Computed values

When monoclinic Rb2KNaCu2As2 (Pm) is calculated with DFT-LDA (remark: doubtful: it includes the strain energy of another functional's geometry), the energy of mixing from RbKCuAs and RbNaCuAs in the Ama2 structure is -4.497 meV/atom.